Computed values

crystal	system	functional	remark	result
silanol-terminated alpha-cristobalite SiO2 (101) surface, 4.9 OH nm⁻², all single silanols	etch step (*O)2SiF2 + HF(g) → (*O)SiF3 + *OH (HF breaking the Si-O back bond, with a neighbouring group of the surface as the proton's relay; once the site has reacted with 1 HF), 1.63 nm² slab cell	RPBE//r2SCAN+rVV10	r2SCAN+rVV10 missed its lab check on barriers	E(TS) − E(adsorbed state) 2.00 eV; transition state energy with respect to the separated reactants 1.75 eV; transition-state energy relative to the final state, ETS − EFS 2.05 eV
Si(100)-(2×1), with one H on each dimer atom	etch step (*Si)2(*SiH)Si(CH3) + H2O(g) → (*Si)2Si(CH3)(OH) + *SiH2 (H2O breaking the Si-Si dimer bond), 1.18 nm² cell	rev-vdW-DF2//r2SCAN+rVV10	r2SCAN+rVV10 missed its lab check on barriers	E_act (adsorbed reactants → TS) 1.46 eV; TS energy relative to isolated reactants 1.28 eV; back-reaction barrier 1.88 eV; overall reaction barrier, taken as the greatest climb from any state to one after it 1.46 eV